DFT results

According to HSE06 hybrid DFT, LaCu2InO4 (P-3m1) (+1.5% biaxial strain in the (0001) plane) has a lattice strain perpendicular to the (0001) planes of -1.038 %.

At the HSE06 hybrid DFT level, BaAuCu (P-6m2, hexagonal) shows a lowest zone-centre optic mode frequency (negative when imaginary) of 74.90 cm⁻¹.

At the r2SCAN+rVV10 level, MgAgBi (P4/nmm) shows a N(E) within ~0.2 eV of EF of 0.141 states/eV per atom.

According to HSE06 hybrid DFT, V3N (P6322) (on the lattice of W3N) has a N(E) within ~0.2 eV of EF of 0.595 states/eV per atom.